Simulation summary

BeP2Sb2Si2Zn in C2 by PBEsol => mean atomic volume 21.3 Å³ per atom
AuGaZr in F-43m by PBEsol => mean atomic volume 20.1 Å³ per atom
Al3PSb2 in P3m1, uniaxial [0001] strain of +0.8% by PBEsol => mean atomic volume 26.3 Å³ per atom
BCuHgS4Zn in I-4 by r²SCAN => mean atomic volume 17.8 Å³ per atom
thortveitite-type Ge2O7Sc2, biaxial ε_∥ = +3%, (100) plane by MACE-MPA-0 (machine-learned potential) => mean atomic volume 13.2 Å³ per atom
Ba2Er2O5 in C2/m by rigid-ion Morse (force field) => mean atomic volume 17.0 Å³ per atom
MoNbTa2 in Fm-3m by r2SCAN-L => mean atomic volume 17.4 Å³ per atom
PbSnTe2 in R3m by r²SCAN => mean atomic volume 35.4 Å³ per atom